{"formula": "superlattice of alternating rutile TiO2 and HfO2 layers in the (101) orientation", "case": "1 and 1 cation planes in turn, stress-free, space group Pc, the ideal rutile cell's axes", "xc": "DFT (LDA)", "remark": "the same calculation in PBEsol on the r2SCAN+rVV10 structure missed its lab check", "high-frequency dielectric constant along a": 5.66, "optical dielectric constant along the b axis": 5.79, "c-axis electronic dielectric constant": 6.52}
{"formula": "perovskite SrHfO3 with 1 Ga for Hf and 1 interstitial H in 8 formula units", "case": "lowest arrangement found, stress-free, space group P1, pseudocubic axes a ≤ b ≤ c", "xc": "PBEsol on r²SCAN+rVV10 geometries", "remark": "this method missed its lab check", "high-frequency dielectric constant along a": 4.40, "optical dielectric constant along the b axis": 4.40, "c-axis electronic dielectric constant": 4.35}
{"formula": "rutile-type TiO2 with 1 substitutional Al on the Ti sublattice and 1 interstitial H per 8-formula-unit cell", "case": "lowest arrangement found, (101) film clamped to the lattice of MoO2, space group P1, the ideal rutile cell's axes", "xc": "PBEsol on r²SCAN+rVV10 geometries", "remark": "this method missed its lab check; for one orientation of the dopants", "high-frequency dielectric constant along a": 5.74, "optical dielectric constant along the b axis": 5.85, "c-axis electronic dielectric constant": 7.21}
{"formula": "(In, Cl) co-doped rutile TiO2 with 1 In replacing Ti and 1 Cl replacing O in 8 formula units", "case": "lowest arrangement found, stress-free, space group Cm, the ideal rutile cell's axes a ≤ b", "xc": "PBEsol on r²SCAN+rVV10 geometries", "remark": "this method missed its lab check", "high-frequency dielectric constant along a": 6.32, "optical dielectric constant along the b axis": 6.30, "c-axis electronic dielectric constant": 7.20}
{"formula": "RP-type layered perovskite Ca3Hf2O7", "case": "(001) film at +2% biaxial strain, space group Cmc21, the ideal Ruddlesden-Popper cell's axes a ≤ b", "xc": "PBEsol on r²SCAN+rVV10 geometries", "remark": "this method missed its lab check", "high-frequency dielectric constant along a": 4.22, "optical dielectric constant along the b axis": 4.22, "c-axis electronic dielectric constant": 4.11}
{"formula": "anatase TiO2 supercell of 8 formula units with 2 Ti replaced by Y and 2 Li added interstitially", "case": "lowest arrangement found, stress-free, space group P-1, the ideal anatase cell's axes a ≤ b", "xc": "DFT (LDA)", "remark": "the same calculation in PBEsol on the r2SCAN+rVV10 structure missed its lab check; the anatase cell is partly reconstructed", "high-frequency dielectric constant along a": 5.97, "optical dielectric constant along the b axis": 5.52, "c-axis electronic dielectric constant": 5.39}
{"formula": "rutile TiO2 with 2 Ga for Ti and 1 O vacancy in 16 formula units", "case": "lowest arrangement found, stress-free, space group Cm, the ideal rutile cell's axes a ≤ b", "xc": "DFT-PBEsol", "remark": "the same calculation in PBEsol on the r2SCAN+rVV10 structure missed its lab check", "high-frequency dielectric constant along a": 6.38, "optical dielectric constant along the b axis": 6.38, "c-axis electronic dielectric constant": 7.69}
{"formula": "CaTiO3 in its perovskite form", "case": "stress-free, space group Pnma, pseudocubic axes a ≤ b ≤ c", "xc": "DFT (LDA)", "remark": "the same calculation in PBEsol on the r2SCAN+rVV10 structure missed its lab check", "high-frequency dielectric constant along a": 6.30, "optical dielectric constant along the b axis": 6.34, "c-axis electronic dielectric constant": 6.34}
{"formula": "rutile TiO2 codoped with 1 Er_Ti and 1 Ta_Ti per 8 f.u.", "case": "lowest arrangement found, stress-free, space group Cm, the ideal rutile cell's axes a ≤ b", "xc": "DFT-PBEsol", "remark": "the same calculation in PBEsol on the r2SCAN+rVV10 structure missed its lab check", "high-frequency dielectric constant along a": 6.20, "optical dielectric constant along the b axis": 6.20, "c-axis electronic dielectric constant": 7.24}
{"formula": "rutile TiO2 with 2 Y for Ti and 1 Mo for Ti in 8 formula units", "case": "lowest arrangement found, stress-free, space group Imm2, the ideal rutile cell's axes a ≤ b", "xc": "DFT-PBEsol", "remark": "the same calculation in PBEsol on the r2SCAN+rVV10 structure missed its lab check", "high-frequency dielectric constant along a": 5.38, "optical dielectric constant along the b axis": 5.38, "c-axis electronic dielectric constant": 5.95}
{"formula": "perovskite SrGeO3", "case": "stress-free, space group I4/mcm, pseudocubic axes a ≤ b ≤ c", "xc": "DFT-PBEsol", "remark": "the same calculation in PBEsol on the r2SCAN+rVV10 structure missed its lab check; its symmetry isn't settled; the gap is narrow, which makes responses unsure", "high-frequency dielectric constant along a": 5.03, "optical dielectric constant along the b axis": 5.03, "c-axis electronic dielectric constant": 4.98}
{"formula": "La-substituted anatase TiO2 with 2 La on the Ti sublattice and 1 vacancy on the O sublattice per 16 f.u.", "case": "lowest arrangement found, stress-free, space group P1, the ideal anatase cell's axes a ≤ b", "xc": "PBEsol on r²SCAN+rVV10 geometries", "remark": "this method missed its lab check; the anatase cell is partly reconstructed; functionals give different space groups", "high-frequency dielectric constant along a": 6.42, "optical dielectric constant along the b axis": 6.04, "c-axis electronic dielectric constant": 5.80}
{"formula": "(Ta, N) co-doped anatase TiO2 (1 Ta_Ti + 1 N_O in 16 f.u.)", "case": "lowest arrangement found, stress-free, space group Pm, the ideal anatase cell's axes a ≤ b", "xc": "DFT-PBEsol", "remark": "the same calculation in PBEsol on the r2SCAN+rVV10 structure missed its lab check", "high-frequency dielectric constant along a": 6.79, "optical dielectric constant along the b axis": 7.05, "c-axis electronic dielectric constant": 6.32}
{"formula": "Ga-substituted anatase TiO2 with 2 Ga on the Ti sublattice and 1 vacancy on the O sublattice per 8 f.u.", "case": "lowest arrangement found, stress-free, space group C2/m, the ideal anatase cell's axes a ≤ b", "xc": "DFT (LDA)", "remark": "the same calculation in PBEsol on the r2SCAN+rVV10 structure missed its lab check; the anatase cell is probably only metastable", "high-frequency dielectric constant along a": 5.73, "optical dielectric constant along the b axis": 5.14, "c-axis electronic dielectric constant": 5.30}
{"formula": "rutile-type TiO2 with 1 substitutional Sr on the Ti sublattice and 2 interstitial H per 8-formula-unit cell", "case": "lowest arrangement found, stress-free, space group Cm, the ideal rutile cell's axes a ≤ b", "xc": "DFT-PBEsol", "remark": "the same calculation in PBEsol on the r2SCAN+rVV10 structure missed its lab check; the rutile cell is partly reconstructed", "high-frequency dielectric constant along a": 5.41, "optical dielectric constant along the b axis": 5.61, "c-axis electronic dielectric constant": 5.98}
{"formula": "TiO2:La (rutile, 2 La_Ti + 1 V_O in 8 f.u.)", "case": "lowest arrangement found, (101) film clamped to the lattice of MoO2, space group P1, the ideal rutile cell's axes", "xc": "DFT-PBEsol", "remark": "the same calculation in PBEsol on the r2SCAN+rVV10 structure missed its lab check; the rutile cell is probably only metastable; the rutile cell is partly reconstructed; for one orientation of the dopants", "high-frequency dielectric constant along a": 5.07, "optical dielectric constant along the b axis": 5.06, "c-axis electronic dielectric constant": 5.41}
{"formula": "(Ga, Cl) co-doped anatase TiO2 (2 Ga_Ti + 2 Cl_O in 8 f.u.)", "case": "lowest arrangement found, stress-free, space group P21, the ideal anatase cell's axes a ≤ b", "xc": "DFT-PBEsol", "remark": "the same calculation in PBEsol on the r2SCAN+rVV10 structure missed its lab check; the anatase cell is probably only metastable", "high-frequency dielectric constant along a": 5.66, "optical dielectric constant along the b axis": 5.66, "c-axis electronic dielectric constant": 5.12}
{"formula": "a (001) superlattice of anatase TiO2 and SnO2", "case": "3 and 1 cation planes in turn, stress-free, space group P-4m2, the ideal anatase cell's axes a ≤ b", "xc": "DFT-PBEsol", "remark": "the same calculation in PBEsol on the r2SCAN+rVV10 structure missed its lab check", "high-frequency dielectric constant along a": 6.11, "optical dielectric constant along the b axis": 6.11, "c-axis electronic dielectric constant": 5.63}
{"formula": "Sc/Ta-substituted SrHfO3 in the perovskite structure (1 Hf-site Sc and 1 Hf-site Ta per 8 f.u.)", "case": "lowest arrangement found, stress-free, space group P-1, pseudocubic axes a ≤ b ≤ c", "xc": "PBEsol on r²SCAN+rVV10 geometries", "remark": "this method missed its lab check", "high-frequency dielectric constant along a": 4.49, "optical dielectric constant along the b axis": 4.52, "c-axis electronic dielectric constant": 4.53}
{"formula": "superlattice of alternating rutile TiO2 and GeO2 layers in the (001) orientation", "case": "7 and 1 cation planes in turn, stress-free, space group C2/m, the ideal rutile cell's axes a ≤ b", "xc": "PBEsol on r²SCAN+rVV10 geometries", "remark": "this method missed its lab check", "high-frequency dielectric constant along a": 6.91, "optical dielectric constant along the b axis": 6.91, "c-axis electronic dielectric constant": 8.20}
{"formula": "perovskite SrTiO3/CaHfO3 (110) superlattice", "case": "1 and 1 cation planes in turn, stress-free, space group Ccc2, pseudocubic axes a ≤ b", "xc": "DFT-PBEsol", "remark": "the same calculation in PBEsol on the r2SCAN+rVV10 structure missed its lab check", "high-frequency dielectric constant along a": 4.99, "optical dielectric constant along the b axis": 4.99, "c-axis electronic dielectric constant": 4.73}
{"formula": "perovskite SrTiO3 with 3 Ba for Sr in 4 formula units", "case": "lowest arrangement found, (110) film at 0% biaxial strain, space group Pm, pseudocubic axes a ≤ b", "xc": "DFT-PBEsol", "remark": "the same calculation in PBEsol on the r2SCAN+rVV10 structure missed its lab check; for one orientation of the dopants", "high-frequency dielectric constant along a": 6.03, "optical dielectric constant along the b axis": 6.03, "c-axis electronic dielectric constant": 6.04}
{"formula": "rutile TiO2 with 1 Al for Ti and 1 Sb for Ti in 16 formula units", "case": "lowest arrangement found, stress-free, space group Fmm2, the ideal rutile cell's axes a ≤ b", "xc": "DFT-PBEsol", "remark": "the same calculation in PBEsol on the r2SCAN+rVV10 structure missed its lab check", "high-frequency dielectric constant along a": 6.74, "optical dielectric constant along the b axis": 6.74, "c-axis electronic dielectric constant": 8.12}
{"formula": "perovskite SrTiO3/CaTiO3 (111) superlattice", "case": "3 and 1 cation planes in turn, stress-free, space group P1, pseudocubic axes a ≤ b ≤ c", "xc": "PBEsol on r²SCAN+rVV10 geometries", "remark": "this method missed its lab check", "high-frequency dielectric constant along a": 6.13, "optical dielectric constant along the b axis": 6.12, "c-axis electronic dielectric constant": 6.16}
{"formula": "perovskite BaZrO3 with 4 Ca for Ba in 8 formula units", "case": "one quasi-random cell, stress-free, space group Pm, pseudocubic axes a ≤ b ≤ c", "xc": "DFT (LDA)", "remark": "the same calculation in PBEsol on the r2SCAN+rVV10 structure missed its lab check", "high-frequency dielectric constant along a": 4.84, "optical dielectric constant along the b axis": 4.80, "c-axis electronic dielectric constant": 4.84}
{"formula": "rutile TiO2 with 2 Al for Ti and 1 O vacancy in 24 formula units", "case": "lowest arrangement found, stress-free, space group Amm2, the ideal rutile cell's axes a ≤ b", "xc": "PBEsol on r²SCAN+rVV10 geometries", "remark": "this method missed its lab check", "high-frequency dielectric constant along a": 6.56, "optical dielectric constant along the b axis": 6.56, "c-axis electronic dielectric constant": 7.99}
{"formula": "perovskite SrHfO3 with 6 Ba for Sr in 8 formula units", "case": "one quasi-random cell, stress-free, space group Pmma, pseudocubic axes a ≤ b ≤ c", "xc": "DFT (LDA)", "remark": "the same calculation in PBEsol on the r2SCAN+rVV10 structure missed its lab check; its symmetry isn't settled", "high-frequency dielectric constant along a": 4.65, "optical dielectric constant along the b axis": 4.66, "c-axis electronic dielectric constant": 4.74}
{"formula": "superlattice of alternating rutile TiO2 and SnO2 layers in the (110) orientation", "case": "2 and 2 cation planes in turn, stress-free, space group P-1, the ideal rutile cell's axes a ≤ b", "xc": "DFT-PBEsol", "remark": "the same calculation in PBEsol on the r2SCAN+rVV10 structure missed its lab check", "high-frequency dielectric constant along a": 5.21, "optical dielectric constant along the b axis": 5.13, "c-axis electronic dielectric constant": 6.18}
{"formula": "(Bi, F) co-doped rutile TiO2 with 1 Bi replacing Ti and 1 F replacing O in 8 formula units", "case": "lowest arrangement found, stress-free, space group Cm, the ideal rutile cell's axes a ≤ b", "xc": "PBEsol on r²SCAN+rVV10 geometries", "remark": "this method missed its lab check", "high-frequency dielectric constant along a": 6.33, "optical dielectric constant along the b axis": 6.33, "c-axis electronic dielectric constant": 7.54}
{"formula": "perovskite-type SrTiO3 in which calcium replaces 4 of the strontium atoms in 8 formula units", "case": "one quasi-random cell, (001) film clamped to the lattice of SrRuO3, space group Pm, pseudocubic axes a ≤ b", "xc": "PBEsol on r²SCAN+rVV10 geometries", "remark": "this method missed its lab check; for one orientation of the dopants", "high-frequency dielectric constant along a": 5.51, "optical dielectric constant along the b axis": 5.88, "c-axis electronic dielectric constant": 6.04}
{"formula": "anatase TiO2 supercell of 16 formula units with 1 Ti replaced by Ba and 2 H added interstitially", "case": "lowest arrangement found, stress-free, space group C2, the ideal anatase cell's axes a ≤ b", "xc": "DFT-PBEsol", "remark": "the same calculation in PBEsol on the r2SCAN+rVV10 structure missed its lab check", "high-frequency dielectric constant along a": 6.31, "optical dielectric constant along the b axis": 6.31, "c-axis electronic dielectric constant": 5.85}
{"formula": "perovskite SrZrO3", "case": "(001) film at +3% biaxial strain, space group Pnma, pseudocubic axes a ≤ b", "xc": "DFT (LDA)", "remark": "the same calculation in PBEsol on the r2SCAN+rVV10 structure missed its lab check", "high-frequency dielectric constant along a": 4.69, "optical dielectric constant along the b axis": 4.69, "c-axis electronic dielectric constant": 4.63}